Calculated properties

Crystal  Space group  Method  Result
monoclinic Ge₃Te₂Se  Cm  r2SCAN+D4  formation enthalpy -0.09 eV per atom
Ga3PSe3  C2221  a fit to the RPA's screening (on r2SCAN's bands)  range-separation parameter of the model dielectric function 1.21 Å⁻¹